Calculated properties

According to HSE12s, Mg3InSc4Ni2 in Amm2 (remark: doubtful: the cell and its end members may not have kept one structure) has a Mg2Sc2Ni–In2Sc2Ni mixing energy (I4/mmm endmembers as reference) of -59.15 meV per atom.

At the r2SCAN+rVV10 level, NiSc2InMg in Cmcm (remark: doubtful: the cell and its end members may not have kept one structure) shows a Mg2Sc2Ni–In2Sc2Ni mixing energy (I4/mmm endmembers as reference) of -84.67 meV per atom.